DFT results

Calculations on a (100) slab of Cd3Zn2SeTe4 (No. 119) (t_film = 6.6 Å) with BEEF-vdW (remark: doubtful: it includes the strain energy of another functional's geometry) yield a surface energy per unit area of 0.27 J/m².
Calculations on a (10-10) slab of K2Pb2Ge2O7 (No. 147) (t_film = 15.0 Å) with r²SCAN+rVV10 yield an E_vac − E_VBM of 5.04 eV.